DFT results

Task: estimate the r2SCAN result for the Σ3 (112)[1-10] symmetric tilt grain boundary in fluorite CoSi2 with Ti at the Si site (number of solute atoms per unit GB area = 0.96 nm⁻²).
Answer: d_min(Ti-Co) 2.34 Å, d_min(Ti-Si) 2.48 Å, Bader-analysis charge state of the titanium solute (negative = electrons gained) 1.41 e and grain boundary expansion relative to the clean boundary, measured along the boundary normal 0.03 Å